Simulation summary

Crystal  Case  Functional  Ligand carboxyl O–Hf Wiberg bond order  Hf–OH Wiberg bond index (min)  Greatest Wiberg bond index from Hf to a hydroxido ligand  min. Hf–O(aqua) Wiberg bond order (WBO)  Largest Hf–water Wiberg bond order
aqueous [Hf(C2F3O2)(OH)3(H2O)2]  distorted octahedral, singlet, ligand bound by 1 carboxyl O; ligand, in any protonation state: trifluoroacetate  ωB97M-V/SMD//B3LYP-D4 with no outer waters  0.39  0.85  0.87  0.29  0.34